DFT results

compound & symmetry & functional & ΔE$_f$ [eV/atom] \\
\hline
LaRu2Ge2 & I4/mmm & r²SCAN & -0.74 \\
Br$_4$MoTl$_2$ & P4/mmm, #123 & r²SCAN+U & -0.85 \\
InPbRh$_2$ & Fm$\bar{3}$m, #225 & r²SCAN & -0.18 \\
Be$_4$NbSY$_2$ & P3m1, #156 & r²SCAN & -0.44 \\
GaLiO$_6$Pd$_2$ & P$\bar{3}$1m, #162 & r²SCAN & -1.09 \\
Hf$_2$Os$_3$Y & P4/mmm, #123 & r²SCAN & -0.54 \\
FeNa$_2$O$_3$ & Cmcm, #63 & r²SCAN & -1.58 \\
FeIr$_5$Mn$_3$Sc & I4$_1$md, #109 & r²SCAN & -0.46 \\